When Sn4O9P2 (space group I-42m) is calculated with r2SCAN+rVV10, the mass that the first step gives off as O2 is 2.4 %.
When Cs2ErInBr6 (space group C2/c) is calculated with r2SCAN+rVV10 (remark: 4f moments left out), the magnetic moment is 0.00 μB/atom.